Calculated properties

[LAK on r²SCAN geometries] amorphous In-Ga-Zn oxide (In:Ga:Zn = 4:1:1), Ga atom (bonded to 4 O at 1.80 to 1.90 Å), defect-free, quenched sample 4 (remark: such values missed their lab check; a learned potential made the glass): C_Q (e²qQ/h) of ⁷¹Ga = -18.9 MHz
[ωB97M-V//ωB97X-D3(BJ)] gas-phase dissociative ionization e⁻ + MoCl4(NCMe)2 → MoCl4(NCMe) + MeCN⁺ + 2 e⁻, NCMe: acetonitrile (remark: not checked against measurements): reaction threshold energy from thermochemistry at 0 K = 12.36 eV
[optB88-vdW//rev-vdW-DF2] splitting of surface-bound NO into adsorbed nitrogen and oxygen atoms on Si-terminated CoSi₂(111) (remark: the same calculation in rev-vdW-DF2 missed its lab check): barrier height from the adsorbed reactant to the transition state = 0.46 eV
[harmonic transition-state theory on optB88-vdW//rev-vdW-DF2] H-elimination step cyclo[C(CH₂)CHCHCHCH]* → cyclo[C(CH)CHCHCHCH]* + H* on an Rh(111) slab (remark: the same calculation in rev-vdW-DF2 missed its lab check on barriers): decadic logarithm of the forward rate coefficient in s⁻¹ at 200 °C = 2.9, decadic logarithm of the forward rate coefficient in s⁻¹ at 300 °C = 4.7, decadic logarithm of the forward rate coefficient in s⁻¹ at 400 °C = 5.9, log10 of the reverse rate coefficient in s⁻¹ per surface site at 300 °C, for unit coverages of the reacting species = 8.8, log10 of the reaction probability per incident gas molecule at 300 °C = 0.0
[binary-encounter-Bethe (BEB) theory on Hartree-Fock orbitals with an ωB97M-V threshold] gaseous SrS, name: strontium monosulfide (remark: not checked against measurements): total electron-impact ionization cross section at 8 eV = 2.37 Å², total electron-impact ionization cross section at 10 eV = 5.41 Å², total electron-impact ionization cross section at 12 eV = 7.77 Å², total electron-impact ionization cross section at 15 eV = 10.2 Å², total electron-impact ionization cross section at 20 eV = 12.5 Å², total electron-impact ionization cross section at 30 eV = 14.3 Å²
[r2SCAN meta-GGA] diamond-cubic Ge (space group Fd-3m, #227), C interstitial defect (Cᵢ), at the measured lattice, charge +1, C2v symmetry, local vibrational mode: the highest of 2, mainly a stretch of Ge-C: harmonic frequency ω = 753 cm⁻¹, harmonic mode frequency ω (64-site supercell, Brillouin zone sampled at one point) = 740 cm⁻¹, vibrational frequency in the harmonic approximation with the defect's C labelled as ¹³C rather than ¹²C = 727 cm⁻¹
[r2SCAN meta-GGA] barium interstitial in amorphous SiO₂, charge +2, mean over cells' lowest sites (remark: a learned potential made the glass): Bader partial charge of barium = 1.74 e, net magnetic moment (spin) = 0 Bohr magnetons
[LAK on r²SCAN geometries] In-Ga-Zn oxide (amorphous, 3:2:1 metal atomic ratio), In atom (bonded to 6 O; 3.59 Å from the defect) at an O vacancy holding one H (charge +1; as H on metal; the missing O was bonded to 2 In and 2 Ga; nearest metals In at 2.0 Å, Ga at 2.3 Å, In at 2.3 Å, Ga at 2.4 Å and In at 2.9 Å) (remark: such values missed their lab check, which had only other elements; a learned potential made the glass): ¹¹⁵In NMR quadrupolar coupling parameter C_Q = 250 MHz
[r2SCAN meta-GGA] strontium interstitial in amorphous SiO₂, charge +1, mean over cells' lowest sites (remark: a learned potential made the glass; charge or spin leaves the guest in some cells): Bader partial charge of strontium = 1.60 e, net magnetic moment (spin) = 1 Bohr magnetons
[r2SCAN meta-GGA] NTi (space group Fm-3m, #225), in biaxial tension in (100), equal strains in the plane, free along its normal (remark: not checked against measurements; in r2SCAN an instability sets in before the peak): theoretical biaxial strength at the first true-stress peak = 40.4 GPa, engineering strain at the ideal biaxial strength = 16 %, ideal strength normalized by the biaxial modulus = 0.057
[HSE06 hybrid DFT] cubic AsB, substitutional Sb impurity at the As site (SbAs), neutral: Sb self-force constant (same in all directions) = 21.8 eV/Å²
[r²SCAN+rVV10] substitutional gadolinium at the Hf site in the 180° polarization domain wall lying on (100) in Pca2_1 Hf₀.₅Zr₀.₅O₂, with the tetragonal pattern kept and the polar layers in register, cations ordered in planes that alternate along c, charge -1, defect at (0, 0, 0) of the non-polar parent's cell, one defect per 51 Å² of wall, wall moving with oxygen staying in its cation tetrahedron (remark: not checked against measurements; the fixed cell favours places midway through a step; depends on the cell's width; uncorrected for its images' field, which can attract the wall): easier-direction activation barrier for a domain-wall step across the defect = 0.025 eV, activation energy for the domain wall to step through the defect (harder direction) = 0.027 eV, overall DW propagation barrier across the defect site (easier direction) = 0.352 eV, overall barrier to wall passage through the defect, higher-barrier direction = 0.370 eV